Calculated properties

Calculations on hydrogen interstitial (H_i) in a-In-Ga-Zn-O with In:Ga:Zn = 3:2:1 (mean value over samples) with HSE06 (relaxed in HSE06) (remark: a learned potential made the glass; the activation energy is too high, to judge by measurements) yield a percolation barrier for migration, referenced to the deepest site, charge +1 of 1.25 eV.

Calculations on the recoil ejection of O from the surface of bare anatase TiO2(101) (individual trajectory of oxygen recoiling perpendicularly outward from 0.64 Å below the slab's highest atom, initial kinetic energy 10.32 eV, 3 O–Ti bonds to the surface, 0 K, 1.16 nm² cell) with r²SCAN molecular dynamics yield a highest force resisting the escape of O from the surface of 5.76 eV/Å, an outward normal displacement of O at peak force of 1.25 Å, an emission angle with respect to the normal at the moment the oxygen escapes the surface of 2 °, a lateral translational energy of O upon detachment from the surface of 0.00 eV, a kinetic energy in the slab upon escape of the oxygen atom of 0.44 eV and a largest slab-atom displacement at the moment the ejected O comes clear of 0.29 Å.

Calculations on an O atom (bonded to 1 In and 2 Ga; 3.31 Å from the defect) at an O vacancy holding one H (charge -1; as H on metal; the missing O was bonded to 3 In and 1 Ga; nearest metals Ga at 2.0 Å, Ga at 2.2 Å, In at 2.3 Å, In at 2.3 Å and In at 2.9 Å) in amorphous InGaZnO4 with LAK on r²SCAN geometries (remark: such values missed their lab check; a learned potential made the glass; metals trap two of the electrons, and in HSE06 such forms are almost never as stable as charge +1; includes a lasting rearrangement of the glass) yield a ¹⁷O quadrupole coupling constant (C_Q) of -4.11 MHz.

Calculations on monoclinic β-Ga2O3 (C2/m) with 2.5% of the Ga atoms replaced by Zr (9.5×10²⁰ cm⁻³) (periodic supercell, dopant charge state q = 0, site next to 6 O, undoped r2SCAN cell parameters, SOC not included) with HSE06 on r²SCAN geometries (remark: not checked against measurements) yield a mean energy Ed − Ev of the Zr-derived d level within the conduction band of 6.43 eV, an E_bottom(Zr d level in CB) − EV of 6.13 eV, a top of the Zr d states in the conduction band, measured from the valence band maximum of 6.80 eV, an occupancy of the Zr d level in the conduction band of 0.0 % and a degree of localisation on Zr of the Zr d level in the conduction band of 58 %.